Simulation summary

| Formula | Space group | Case | Method | Remark | Result |
|---|---|---|---|---|---|
| Sr3FeN3 | P63/m | Y substituting for Sr, 1 in 12 | MACE-MPA-0 (machine-learned potential) | - | substitutional energy -0.75 eV |
| rhombohedral LaAlO3 | R-3c | Ni substituting for Al, 25% Ni | r²SCAN+SOC | - | net spin magnetization integrated over the cell 1.001 Bohr magnetons; highest spin moment of any atom 0.969 Bohr magnetons; magnitude of the largest atomic orbital magnetic moment 0.038 Bohr magnetons |
| monoclinic Pb7Se6Te | No. 12 | - | PET-OMAD-S (machine-learned potential) | - | K_0 46 GPa |
| monoclinic Al6P3As2Sb | No. 8 | neutral antimony antisite on the aluminum site (site 2 of 6), 72-atom supercell, elemental reference states | AM05 | doubtful: it includes the strain energy of another functional's geometry | E_form 2.33 eV |
| CuC2NH2Br | - | ultrathin sheet | PBEsol | - | ionization energy 4.41 eV |
| trigonal barium disilicide | - | neutral silicon antisite on the barium site, 27-atom simulation cell, Si-rich chemical potentials | HSE06 | doubtful: it includes the strain energy of another functional's geometry | E_form 2.25 eV |
| rhombohedral Sb2S2Te | No. 160 | - | vdW-DF3-opt2 | - | effective mass of electrons 0.36 m₀ |
| Ag3Cu2 | P4/nmm | (101) surface, 5.6 Å film | AM05 | - | N(E) within ~0.2 eV of E_F 0.281 states/eV per atom |
| orthorhombic Mg-Pd-Au compound MgPdAu6 | No. 69 | (110) face, 7.0 Å slab | EAM (force field) | - | surface formation energy 0.90 J/m^2 |
| hexagonal W-Al compound WAl5 | No. 182 | vanadium atom occupying an aluminum lattice site (site 1 of 3), 1-in-40 replacement | HSE06 | - | N(E) within ~0.4 eV of E_F 0.196 states/eV per atom |
| monoclinic gold indium antimonide Au6In3Sb2 | No. 14 | - | HSE06 | - | theoretical bandgap 0.00 eV |
| orthorhombic GeO2 (germanium dioxide) | No. 62 | indium atom occupying a germanium lattice site, 1-in-8 replacement | LDA | - | net spin magnetization integrated over the cell 1 Bohr magnetons; highest spin moment of any atom 0.155 Bohr magnetons |